First-principles data

Formula & System & Theory & Remark & Result \\
\hline
P-4m2 InGaAs2(112) [zincblende (110)] on P21/c SrBiO3(010) & - & r²SCAN+rVV10 & - & work of interfacial separation 1.78 J/m²; shortest nearest-neighbor distance across the interface 1.80 Å; interface dipole 0.57 eV \\
tetragonal Cs$_{2}$HgO$_{2}$(101)/monoclinic Ga$_{2}$Se$_{3}$(010) interface & - & r²SCAN+rVV10 & - & work of interfacial separation 0.49 J/m²; shortest nearest-neighbor distance across the interface 1.82 Å; interface dipole -2.05 eV \\
tetragonal InGaP$_{2}$(100) [zincblende (110)]/cubic CuBr(110) interface & - & r²SCAN+rVV10 & - & work of separation (WoS) 1.11 J/m²; distance between the closest film and substrate atoms 2.17 Å; interface dipole -0.28 eV \\
YRh in contact with 6H-SiC(0001) & - & r²SCAN with HSE06 band edges & this method failed its lab check & n-type Schottky barrier height 0.98 eV; p-type Schottky barrier height 1.93 eV \\
tetragonal In(101)/hexagonal BaAg$_{5}$(0001) interface & - & r²SCAN+rVV10 & - & work of interfacial separation 1.59 J/m²; shortest nearest-neighbor distance across the interface 2.91 Å; contact potential V$_{c}$ -0.23 eV \\
V(110)–LiTaO$_{3}$(10$\bar{1}$0) interface & - & r²SCAN+rVV10 with HSE06 band edges & - & n-type Schottky barrier height 0.83 eV \\
Cr(110)–YSi(111) interface & - & r²SCAN+rVV10 & - & work of separation (WoS) 3.12 J/m²; interfacial work of adhesion (bounded above by 2γ of the metal) 3.12 J/m²; Young–Dupré contact angle 90 °; interfacial distance 2.05 Å \\
P-3m1 SrMg2Sb2(10-11) on P21/c La2SiO5(010) & - & r²SCAN+rVV10 & - & work of interfacial separation 0.82 J/m²; shortest nearest-neighbor distance across the interface 2.00 Å; interface dipole 0.64 eV \\
cubic HoNiSb(110)/tetragonal CuInS$_{2}$(110) interface & - & r²SCAN+rVV10 & - & work of interfacial separation 1.45 J/m²; shortest nearest-neighbor distance across the interface 2.29 Å; interface dipole -1.16 eV \\
cubic GeTe(100)/cubic ZnS(110) stack & - & r²SCAN+rVV10 with HSE06 band edges & - & valence band lineup (GeTe measured from ZnS) 1.89 eV; conduction band lineup (GeTe measured from ZnS) -1.23 eV \\
Pmc21 AlGaN2(010) [wurtzite (10-10)] on Fm-3m PbSe(100) & - & r²SCAN+rVV10 & - & work of interfacial separation 0.87 J/m²; shortest nearest-neighbor distance across the interface 2.43 Å; interface dipole 0.60 eV \\
Pnma Ir3Si4(100) on Pbcm TlF(001) & - & r²SCAN+rVV10 & this method failed a lab check: work of separation & work of interfacial separation 1.38 J/m² \\
I41/amd SrCu2O2(100) on Fm-3m Rb2Se(111) & - & r²SCAN+rVV10 with HSE06 band edges & - & valence band lineup (SrCu$_{2}$O$_{2}$ measured from Rb$_{2}$Se) 0.31 eV; conduction band lineup (SrCu$_{2}$O$_{2}$ measured from Rb$_{2}$Se) 0.77 eV \\
ScGa$_{2}$ in contact with Si(110) & - & r²SCAN with HSE06 band edges & this method failed its lab check & n-type Schottky barrier height 0.37 eV; p-type Schottky barrier height 0.75 eV \\
P4/mmm MnPt(110) on Fd-3m La2Zr2O7(110) & - & r²SCAN+rVV10 & this method failed a lab check: work of separation & work of interfacial separation 1.26 J/m² \\
tetragonal CuGaS$_{2}$(101)/tetragonal ZnSnSb$_{2}$(101) stack & - & r²SCAN+rVV10 with HSE06 band edges & - & valence band lineup (CuGaS$_{2}$ measured from ZnSnSb$_{2}$) -1.41 eV; conduction band lineup (CuGaS$_{2}$ measured from ZnSnSb$_{2}$) 0.41 eV \\
Si→Bi substitution at the NiSi(100)/Si(111) junction interface & 0.65×10¹⁴/cm² & r2SCAN & an idealized interface; this method failed its lab check & n-type SBH modulation by the interfacial dopant, relative to the undoped contact -0.01 eV \\
In(101)–corundum-type In$_{2}$O$_{3}$(11$\bar{2}$0) interface & - & r²SCAN+rVV10 & - & interfacial distance 2.17 Å \\
Lu in contact with Cd$_{2}$SeTe(001) & - & r2SCAN & - & areal energy density of the interface -2.14 J/m² \\
orthorhombic CoAsS(010)/orthorhombic CaZrO$_{3}$(010) interface & - & r²SCAN+rVV10 & - & work of interfacial separation 0.88 J/m²; shortest nearest-neighbor distance across the interface 2.15 Å; interface dipole 0.43 eV \\
tetragonal ZnGa$_{2}$Te$_{4}$(100)/cubic MgAl$_{2}$O$_{4}$(100) stack & - & r²SCAN+rVV10 with HSE06 band edges & - & valence band lineup (ZnGa$_{2}$Te$_{4}$ measured from MgAl$_{2}$O$_{4}$) 4.66 eV; conduction band lineup (ZnGa$_{2}$Te$_{4}$ measured from MgAl$_{2}$O$_{4}$) -1.07 eV \\
Al$_{2}$O$_{3}$–BeNb interface & - & r2SCAN & a learned potential made the glass; this method failed a lab check: effective work function on HfO₂ & effective work function of the metal on the dielectric 3.821 eV \\
cubic Lu$_{2}$O$_{3}$(110)/cubic Au(110) interface & - & r²SCAN+rVV10 & this method missed its lab check & ion-clamped dielectric constant of the film perpendicular to its plane 3.93 \\
In substituting for Al or Ga at the Al$_{0.5}$Ga$_{0.5}$As/GaAs(001) interface & 1.56×10¹⁴/cm² & r2SCAN & - & dopant energy at the interface relative to that in bulk GaAs -0.05 eV; dopant energy at the interface relative to that in bulk Al$_{0.5}$Ga$_{0.5}$As 0.02 eV; partitioning energy (bulk Al$_{0.5}$Ga$_{0.5}$As minus bulk GaAs) -0.07 eV; change in the band discontinuities ΔE$_{v}$ and ΔE$_{c}$ (Al$_{0.5}$Ga$_{0.5}$As minus GaAs) 0.00 eV \\
tetragonal BaTiO$_{3}$(100)/SiC(110) [F$\bar{4}$3m] interface & - & r²SCAN+rVV10 & - & work of interfacial separation 2.07 J/m²; shortest nearest-neighbor distance across the interface 1.67 Å; interface dipole -0.94 eV \\
hexagonal Pt$_{2}$Si$_{3}$(0001)/tetragonal Ca$_{4}$Bi$_{2}$O(001) interface & - & r²SCAN+rVV10 & this method failed a lab check: work of separation & work of interfacial separation 1.47 J/m² \\
P4/mmm Sr2Nb5O9(001) on I41/amd HfSiO4(110) & - & r²SCAN+rVV10 with HSE06 band edges & this method failed a lab check: a barrier's change between two metals on one substrate & n-type Schottky barrier height 1.43 eV; p-type Schottky barrier height 5.86 eV \\
tetragonal ZrSiSe(001)/cubic Y$_{2}$Ti$_{2}$O$_{7}$(100) interface & - & r²SCAN+rVV10 & this method failed a lab check: work of separation & work of interfacial separation 0.72 J/m² \\
TaSn2 on 4H-SiC(000-1) & - & r²SCAN with HSE06 band edges & this method failed its lab check & n-type Schottky barrier height 1.68 eV; p-type Schottky barrier height 1.45 eV \\
Pd$_{2}$B in contact with AlN(000$\bar{1}$) & - & r2SCAN & - & areal energy density of the interface 1.85 J/m² \\
cubic YNiSb(100)/tetragonal LaSF(001) stack & - & r²SCAN+rVV10 with HSE06 band edges & - & valence band lineup (YNiSb measured from LaSF) 2.48 eV; conduction band lineup (YNiSb measured from LaSF) 0.53 eV \\
Re(0001)–VB(111) interface & - & r²SCAN+rVV10 & - & work of separation (WoS) 5.39 J/m²; interfacial work of adhesion (bounded above by 2γ of the metal) 5.39 J/m²; Young–Dupré contact angle 47 °; interfacial distance 1.69 Å \\